Simulation summary

| Compound | Symmetry | Case | Theory | Work function Φ [eV] |
|---|---|---|---|---|
| TiBi4(101) surface | P4/mcc | t_film = 8.9 Å | DFT-r2SCAN | 4.18 |
| Zr2Co2Al(010) surface | Immm | t_film = 15.6 Å | HISS | 3.80 |